PBE gives an ultrathin sheet of TiSnSe4 (titanium tin selenide) (+1.5% in-plane biaxial strain) an average nearest-neighbour interatomic distance of 2.626 Å, a thickness between the outermost atoms of 3.115 Å, a shortest Sn–neighbor distance in the first coordination shell of 2.736 Å and a longest Sn bond length in the first coordination shell of 2.796 Å.

PBE gives hexagonal TaN (tantalum nitride) (P-6m2) (in the WN lattice) an average nearest-neighbour interatomic distance of 2.202 Å and a mean bond length between the Ta site and its 6 nearest neighbours of 2.202 Å.

r2SCAN gives hexagonal ZrRuSi (zirconium ruthenium silicide) (P-62m) (ε_biax = +3% in the (11-20) plane, all other strains zero) an average nearest-neighbour interatomic distance of 2.622 Å, a shortest Zr–neighbor distance in the first coordination shell of 2.784 Å and a longest Zr bond length in the first coordination shell of 3.138 Å.

PBEsol gives In2AlAs3 (Imm2) (on the lattice of In2AlP3) an average nearest-neighbour interatomic distance of 2.427 Å and a mean bond length between the As site and its 4 nearest neighbours of 2.486 Å.

PBE predicts that monoclinic In2GaAl3N6 (indium gallium aluminum nitride) (Cm) (ε_biax = +1.5% in the (001) plane, all other strains zero) has an average nearest-neighbour interatomic distance of 1.972 Å, a shortest In–neighbor distance in the first coordination shell of 2.131 Å and a longest In bond length in the first coordination shell of 2.211 Å.

PBEsol predicts that Cd3S2Se (C2/m) (-3.6% biaxial strain in the (001) plane, other dimensions held) has an average nearest-neighbour interatomic distance of 2.626 Å, a shortest Se–neighbor distance in the first coordination shell of 2.652 Å and a longest Se bond length in the first coordination shell of 2.754 Å.

PBE gives Pb2SSe (R-3m) (on the lattice of Hg2SSe) an average nearest-neighbour interatomic distance of 2.827 Å and a mean bond length between the Pb site and its 6 nearest neighbours of 2.847 Å.

PBE+D3(BJ) gives trigonal Mo4S4SeTe3 (P3m1) (sheared by +4.5% between the [11-20] and [1-100] axes) an average nearest-neighbour interatomic distance of 2.505 Å, a shortest Se–neighbor distance in the first coordination shell of 2.520 Å and a longest Se bond length in the first coordination shell of 2.555 Å.

rev-vdW-DF2 predicts that GaBNP (P3m1) (on the lattice of AlBNP) has an average nearest-neighbour interatomic distance of 1.936 Å and an average first-shell bond length around the Ga site of 2.242 Å.

PBE predicts that monoclinic Nb2TaCO2 (Cm) (+1.5% strain along [010], no Poisson relaxation) has an average nearest-neighbour interatomic distance of 2.241 Å, a shortest C–neighbor distance in the first coordination shell of 2.224 Å and a longest C bond length in the first coordination shell of 2.297 Å.

PBEsol gives Re3Co5 (Pmm2) (on the lattice of Re3Ru5) an average nearest-neighbour interatomic distance of 2.634 Å and a mean bond length between the Co site and its 12 nearest neighbours of 2.677 Å.

PBE predicts that an ultrathin sheet of CoCuSeTe has an average nearest-neighbour interatomic distance of 2.440 Å, a thickness between the outermost atoms of 3.225 Å, an a-axis lattice constant of 3.785 Å, a unit-cell parameter b of 3.813 Å and a mean bond length between the Cu site and its 8 nearest neighbours of 2.590 Å.

PBE gives hexagonal Rb3Cl2Br (P-6m2) (+2.4% strain along [0001], no Poisson relaxation) an average nearest-neighbour interatomic distance of 3.419 Å, a shortest Br–neighbor distance in the first coordination shell of 3.498 Å and a longest Br bond length in the first coordination shell of 3.498 Å.

PBEsol gives trigonal GeSi2C3 (P3m1) (in the PbSi2C3 lattice) an average nearest-neighbour interatomic distance of 2.002 Å and a mean bond length between the Ge site and its 4 nearest neighbours of 2.060 Å.

PBEsol gives rhombohedral ZrNiSi4 (zirconium nickel silicide) (R-3m) (in the TiNiSi4 lattice) an average nearest-neighbour interatomic distance of 2.307 Å and a mean bond length between the Zr site and its 8 nearest neighbours of 2.676 Å.

r2SCAN gives orthorhombic W3Ta2Ge2Si8 (Fmm2) (ε_biax = +3% in the (001) plane, all other strains zero) an average nearest-neighbour interatomic distance of 2.640 Å, a shortest Ta–neighbor distance in the first coordination shell of 2.681 Å and a longest Ta bond length in the first coordination shell of 2.749 Å.

r2SCAN gives Mg2Pt (P6222) (+2% biaxial strain in the (10-10) plane, other dimensions held) an average nearest-neighbour interatomic distance of 2.747 Å, a shortest Mg–neighbor distance in the first coordination shell of 2.717 Å and a longest Mg bond length in the first coordination shell of 3.621 Å.

PBE predicts that Zr3N2 (R-3c) (+1.2% shear strain between [0001] and [1-100]) has an average nearest-neighbour interatomic distance of 2.264 Å, a shortest Zr–neighbor distance in the first coordination shell of 2.261 Å and a longest Zr bond length in the first coordination shell of 2.320 Å.

r2SCAN predicts that trigonal YAl5N6 (yttrium aluminum nitride) (P-3m1) (in the YGa5N6 lattice) has an average nearest-neighbour interatomic distance of 2.154 Å and a mean bond length between the Al site and its 6 nearest neighbours of 2.141 Å.

PBE gives trigonal WMoN2 (tungsten molybdenum nitride) (P3m1) (ε_biax = +1.5% in the (0001) plane, all other strains zero) an average nearest-neighbour interatomic distance of 2.176 Å, a shortest N–neighbor distance in the first coordination shell of 2.155 Å and a longest N bond length in the first coordination shell of 2.264 Å.

PBE predicts that a sheet of ZrSeTe has an average nearest-neighbour interatomic distance of 2.796 Å, a thickness between the outermost atoms of 3.761 Å, an a-axis lattice constant of 3.819 Å, a unit-cell parameter b of 6.596 Å and a mean bond length between the Zr site and its 6 nearest neighbours of 2.832 Å.

PBEsol gives an ultrathin sheet of WTe2 (tungsten telluride) an average nearest-neighbour interatomic distance of 2.716 Å, a thickness between the outermost atoms of 3.627 Å, an a-axis lattice constant of 3.501 Å and a mean bond length between the Te site and its 3 nearest neighbours of 2.716 Å.

r2SCAN gives Pd4Se (P-421c) (+1% biaxial strain in the (001) plane, other dimensions held) an average nearest-neighbour interatomic distance of 2.490 Å, a shortest Pd–neighbor distance in the first coordination shell of 2.490 Å and a longest Pd bond length in the first coordination shell of 3.179 Å.

PBE gives tetragonal BiGaAl2Sb4 (bismuth gallium aluminum antimonide) (P-4m2) (in the InGaAl2Sb4 lattice) an average nearest-neighbour interatomic distance of 2.696 Å and a mean bond length between the Bi site and its 4 nearest neighbours of 3.005 Å.

rVV10 predicts that SnZnS2 (Pm) (+2% uniaxial strain along [100], other dimensions held) has an average nearest-neighbour interatomic distance of 2.397 Å, a shortest Sn–neighbor distance in the first coordination shell of 2.678 Å and a longest Sn bond length in the first coordination shell of 2.698 Å.

PBE predicts that paraelectric hexagonal MnYO3 (ε_biax = +2% in the (10-10) plane, all other strains zero) (remark: doubtful: the cells may differ in a second way, such as a distortion that only some of them made, so their differences needn't come from the stated change) has an average nearest-neighbour interatomic distance of 2.005 Å and a longest Mn bond length in the first coordination shell of 2.398 Å.

PBEsol predicts that InGaO3 (Cm) (+1.6% uniaxial strain along [001], other dimensions held) has an average nearest-neighbour interatomic distance of 1.963 Å, a shortest O–neighbor distance in the first coordination shell of 1.873 Å and a longest O bond length in the first coordination shell of 2.194 Å.

r2SCAN gives cubic YC6 (yttrium carbide) (Pm-3m) (in the YB6 lattice) an average nearest-neighbour interatomic distance of 1.541 Å and a mean bond length between the C site and its 5 nearest neighbours of 1.837 Å.

PBEsol gives Au2CuSn3 (P63/mcm) (+3% biaxial strain in the (0001) plane, other dimensions held) an average nearest-neighbour interatomic distance of 2.718 Å, a shortest Cu–neighbor distance in the first coordination shell of 2.696 Å and a longest Cu bond length in the first coordination shell of 2.740 Å.

PBE gives trigonal SrGeMoO6 (P312) (ε_biax = -2.25% in the (11-20) plane, all other strains zero) an average nearest-neighbour interatomic distance of 1.972 Å, a shortest Mo–neighbor distance in the first coordination shell of 1.912 Å and a longest Mo bond length in the first coordination shell of 1.930 Å.

r2SCAN gives O'3-NiNaO2 (ε_biax = -3.6% in the (001) plane, all other strains zero) an average nearest-neighbour interatomic distance of 1.962 Å, a shortest O–neighbor distance in the first coordination shell of 1.870 Å and a longest O bond length in the first coordination shell of 1.870 Å.

r2SCAN predicts that trigonal In2NP (P3m1) (ε_biax = +1.6% in the (10-10) plane, all other strains zero) has an average nearest-neighbour interatomic distance of 2.294 Å, a shortest N–neighbor distance in the first coordination shell of 2.193 Å and a longest N bond length in the first coordination shell of 2.326 Å.